1. non-crystalline InGaZnO₄ formed by cooling at 3 kelvin per picosecond, In atom (bonded to 6 O; 3.94 Å from the defect) at an O vacancy holding one H (charge +1; as H on metal; the missing O was bonded to 1 Ga and 2 Zn; nearest metals Ga at 1.5 Å, Zn at 2.0 Å, Zn at 2.6 Å, Ga at 2.9 Å and Ga at 2.9 Å): r2SCAN meta-GGA (remark: not checked against measurements; a learned potential made the glass; includes a lasting rearrangement of the glass; without the cell's charged background, about 0.2 eV higher per unit of positive charge; with the core hole its sign may differ) initial-state In 1s binding-energy shift (relative to its element's mean in the defect-free film) 0.44 eV, initial-state In 1s binding-energy shift (relative to the same atom without the defect) -0.18 eV